Calculated properties

Si(111) covered by 1 ML F (one per top Si atom), etch step (*Si)3SiF + CF3(g) → (*Si)2SiF(CF3) + *Si• (CF3• breaking the Si-Si back bond), 1.15 nm² cell by HSE06-D3(BJ)//r2SCAN+rVV10 with a CCSD(T) cluster correction (remark: this method missed its lab check on barriers; semilocal DFT tends to lower or remove radicals' barriers) => reaction barrier with respect to the adsorbed reactant 1.02 eV, energy of the TS referenced to the separated reactants 0.90 eV, effective barrier, defined as the largest rise from any state to a later state 1.02 eV
methyl-functionalized amorphous SiO2 (model of SiOCH) with 2.8 Si-CH3/nm² and 1.4 OH/nm², reaction APTES → C9H22NO3Si* + H* (by N-H scission, opening one of the surface's Si-O bonds; APTES = (3-aminopropyl)triethoxysilane), 1.45 nm² cell by rev-vdW-DF2//r2SCAN+rVV10 (remark: r2SCAN+rVV10 missed its lab check on barriers; one patch of a glass that a learned potential made; the slab may have a lower form) => energy barrier with respect to the adsorbed state 1.35 eV, transition-state energy referenced to the reactants at infinite separation 0.05 eV